First-principles data

According to DFT-PBEsol, CaTiO3 (perovskite, 8 f.u.) with 1 La-for-Ca and 1 Na-for-Ca substitutions (most stable configuration found, fully relaxed, Pm symmetry, pseudocubic a ≤ b ≤ c, clamped single-domain values at 0 K) (remark: the same calculation in r2SCAN+rVV10 missed its lab check; the perovskite cell's tilts and polarity may come from its cation order; the cell is polar, so this may be a frozen ferroelectric's response; r2SCAN+rVV10 overestimates undoped CaTiO3's permittivity) has a mean static relative permittivity of 201, an a-axis static dielectric constant of 355, a static permittivity εb of 172 and a static dielectric tensor component εcc of 76.4. At the r2SCAN+rVV10 level, carbon-doped HfO2, monoclinic P21/c polymorph, 3.12% anion-site substitution, 3.12% of O sites vacant as compensation (fully relaxed Hf32C2O60 supercell) shows a mean static dielectric constant at fixed strain of 17.2, a smallest principal value of εr^S (static) of 14.9, a middle eigenvalue of the static dielectric tensor at fixed strain of 18.0 and a highest principal static relative permittivity at constant strain of 18.5. According to DFT-r2SCAN, monoclinic ZrO2 (P21/c) alloyed with Ba and Nb at 6.25% and 12.5% of the metal sites, respectively (relaxed lattice parameters and positions (zero stress), one Zr26Nb4Ba2O64 SQS, no configurational averaging) has a mean static dielectric constant at fixed strain of 23.7, a smallest principal value of εr^S (static) of 18.8, a middle eigenvalue of the static dielectric tensor at fixed strain of 24.9 and a highest principal static relative permittivity at constant strain of 27.5. At the r2SCAN+rVV10 level, tetragonal HfO2 (P42/nmc) doped with nitrogen on 3.12% of the anion sites, charge-balanced by oxygen vacancies on 1.56% of the O sites (Hf32O61N2 cell, energetically most favorable orientation of this phase when held to the polar phase's (001) plane at 0% equibiaxial strain) (remark: this method missed its lab check; the tetragonal cell is distorted, and is tetragonal only on average) shows a mean static dielectric constant at fixed strain of 28.0, an ε⊥ at constant strain (4-fold axis in-plane) of 29.3, a smallest principal value of εr^S (static) of 19.7, a middle eigenvalue of the static dielectric tensor at fixed strain of 29.1 and a highest principal static relative permittivity at constant strain of 35.2. According to DFT (LDA), Pca2₁ HfO2 with 6.25% Na on cation sites, compensated by vacancies on 4.69% of O sites (relaxed lattice parameters and positions (zero stress), one Hf30Na2O61 SQS, no configurational averaging) (remark: the polar phase is strongly distorted) has a mean static dielectric constant at fixed strain of 27.5, a static dielectric tensor component ε11 at fixed strain, with 1 along the long axis a of 19.7, an εb at fixed strain (static) of 23.9 and a static k value along the polar c axis at fixed strain of 38.9. According to r2SCAN+rVV10 with PBEsol's Born charges and ε∞, anatase TiO2 with 3 Ta for Ti and 1 Li for Ti in 16 formula units (lowest arrangement found, stress-free, space group Pmm2, the ideal anatase cell's axes a ≤ b, single domain at 0 K and fixed strain) (remark: this method missed its lab check) has a mean static relative permittivity of 53.7, an a-axis static dielectric constant of 53.4, a static permittivity εb of 84.7 and a static dielectric tensor component εcc of 23.1. According to DFT-HSE06, monoclinic (P21/c) ZrO2 with Y on 12.5% of the cation sites, Si on 6.25% of the cation sites and compensating vacancies on 3.12% of the O sites (stress-free, one quasi-random Zr26Y4Si2O62 cell) (remark: the monoclinic phase is strongly distorted) has a mean static dielectric constant at fixed strain of 18.0, a smallest principal value of εr^S (static) of 16.0, a middle eigenvalue of the static dielectric tensor at fixed strain of 17.9 and a highest principal static relative permittivity at constant strain of 20.2. According to DFT (LDA), perovskite CaTiO3 with 1 La for Ca and 1 K for Ca in 8 formula units (lowest arrangement found, stress-free, space group R3, pseudocubic axes a ≤ b ≤ c, single domain at 0 K and fixed strain) (remark: the same calculation in r2SCAN+rVV10 missed its lab check; the perovskite cell's tilts and polarity may come from its cation order; the cell is polar, so this may be a frozen ferroelectric's response; r2SCAN+rVV10 overestimates undoped CaTiO3's permittivity) has a mean static relative permittivity of 113, an a-axis static dielectric constant of 113, a static permittivity εb of 113 and a static dielectric tensor component εcc of 113.